{"formula": "Ru(CH₂CHCH₂)* + H* → Ru* + CH₃CHCH₂* on Ru(0001)", "xc": "harmonic transition-state theory on optB88-vdW//rev-vdW-DF2", "remark": "the same calculation in rev-vdW-DF2 missed its lab check on barriers; the saddle is only one stage's, and another may be higher; DFT didn't follow the whole path", "log10 k_fwd (s⁻¹ per site, unit coverages) at 200 °C": -0.5, "log10 k_fwd (s⁻¹ per site, unit coverages) at 300 °C": 1.7, "log10 k_fwd (s⁻¹ per site, unit coverages) at 400 °C": 3.3, "log10(k_rev/s⁻¹) at 300 °C, per site at unit coverages": 5.9}
{"formula": "Al1 N1", "sg": "#186", "case": "ordered alloy with Mn on 1 of 8 Al sites, wurtzite, charge-neutral Al₇MnN₈ supercell, space group P3m1, uniaxial tension along [0001], other stress components relaxed", "xc": "HSE06 on r2SCAN geometries", "remark": "on a coarse k-mesh that may miss the band edges", "band gap at the r2SCAN peak stress (highest occupied to lowest unoccupied level, zero if the solute adds carriers) [eV]": 0.00}
{"formula": "gaseous GeF4", "case": "name: germanium tetrafluoride", "xc": "ωB97X-D3(BJ)", "Hirshfeld charge of the germanium atom [e]": 0.77, "per-atom F Hirshfeld charge [e]": -0.19}
{"formula": "gaseous Ru(N2)", "case": "name: (dinitrogen)ruthenium", "xc": "r2SCAN-D4//ωB97X-D3(BJ)", "remark": "not checked against measurements", "vertical ionization energy [eV]": 7.49, "adiabatic IE [eV]": 7.46, "vertical electron affinity [eV]": 1.04, "AEA [eV]": 1.16, "anion vertical detachment energy [eV]": 1.13}